First-principles data

## BaTiSe2S (space group P4/mmm)
r2SCAN+rVV10 results
E$_{form}$: -1.76 eV per atom

## strontium vanadium molybdenum oxide Sr$_2$VMoO$_6$ (space group #139)
r2SCAN+U results
E$_{form}$: -2.78 eV per atom